Simulation summary

According to r2SCAN+rVV10, HfI4 adsorbed on α-cristobalite SiO2(101) with 2.4 × 10¹⁴ OSiMe3 and 2.4 × 10¹⁴ OH per cm² (adsorbed as the whole molecule, 0.61 per square nanometre) (remark: not checked against measurements; distant slab atoms move, so it may depend on the cell's size; one of several forms of this termination) has a ΔE_ads (negative means binding) of -0.55 eV.
According to HSE06-D3//r2SCAN+rVV10, AlCl3 adsorbed on chlorinated α-Al2O3(0001), with 5.1 terminal Cl and 5.1 bridging OH per nm² (adsorbed as the whole molecule, 0.73 per square nanometre) (remark: not checked against measurements; counts from the monomer, though the vapour can be largely dimers) has a ΔE_ads (negative means binding) of -0.87 eV.
At the ωB97M-V//r2SCAN+rVV10 level, adsorbed NH3 on Si(111):H with every surface Si site bearing one H (adsorbed as the whole molecule, 0.87 per square nanometre) (remark: not checked against measurements) shows a ΔE_ads (negative means binding) of -0.17 eV.
At the r2SCAN+rVV10 level, AsH3(ads) on clean Ru(0001) (adsorbed as the whole molecule, 0.99 per square nanometre) (remark: this method missed its lab check; at best metastable, as a reacted form is lower in r2SCAN+rVV10) shows a ΔE_ads (negative means binding) of -1.46 eV.
At the rev-vdW-DF2 level, SiMe3(OEt) adsorbed on Mo(110), with half a layer of O in threefold hollows (2×1) (adsorbed as the whole molecule, 0.89 per square nanometre) (remark: not checked against measurements; at best metastable, as a reacted form is lower in r2SCAN+rVV10) shows a ΔE_ads (negative means binding) of -0.73 eV.
At the HSE06-D3//r2SCAN+rVV10 level, SiH2(NEt2)2 adsorbed on hydroxylated monoclinic HfO2(-111), with 2.3 terminal OH and 2.3 bridging OH per nm² (adsorbed as the whole molecule, 0.57 per square nanometre) (remark: not checked against measurements) shows a ΔE_ads (negative means binding) of -1.62 eV.